Computed values

Task: estimate the PBE0 result for Ag2ZrTeO6 (R-3).
Answer: calculated direct gap E$_{g}$^dir 4.39 eV, density 7.19 g/cm³ and decomposition energy ΔE$_{d}$ (compound minus competing phases) 8 meV atom⁻¹

Q: What does linear response in PBEsol give for Nb$_{3}$Mo$_{3}$Al$_{2}$ (R32)?
A: The λ$_{e}$-ph is 0.83.

Q: What does the Boltzmann equation for a metal (on r2SCAN's electron-phonon coupling, with PBEsol's spin-orbit correction) give for PbLa$_{4}$Te$_{3}$ (I4/mmm)?
A: The electron MFP at 300 K (r²SCAN, incl. SOC correction if any) is 7.9 nm, the intrinsic (phonon-limited) resistivity ρ$_{e}$-ph at T = 300 K (r²SCAN plus SOC correction, if any) is 33.46 uOhm cm, the 300 K resistivity of 8-nm-wide square nanowires from r2SCAN, corrected for spin-orbit interaction where applicable is 54.5 uOhm cm, the r2SCAN Drude scattering time τ of electrons at 300 K, including any SOC correction is 13.3 fs, the maximum-to-minimum directional resistivity ratio is 1.01 and the lowest principal resistivity ρ$_{min}$ at 300 K (phonon scattering only) is 33.25 uOhm cm.

Task: estimate the r2SCAN result for Sc3Ni2In3 (P-62m).
Answer: electrical resistivity of a square nanowire 8 nm wide at 300 K (r2SCAN) 22.0 uOhm cm

Task: estimate the r2SCAN result for a monoclinic Cu$_{6}$Sn$_{5}$(110) slab.
Answer: surface formation energy 0.82 J/m^2

Q: What does r2SCAN+rVV10 give for MgCd$_{3}$Se$_{4}$ (P$\bar{4}$3m)?
A: The shear elastic modulus is 15 GPa and the Young modulus is 41 GPa.

Task: estimate the r2SCAN+rVV10 result for a beta-NaFeO2-type CdGeN$_{2}$(110) slab (remark: may be polar).
Answer: surface formation energy 1.89 J/m^2

Task: estimate the r2SCAN result for a Mo$_{2}$Si(111) slab (I4/mcm).
Answer: vacuum work function 4.28 eV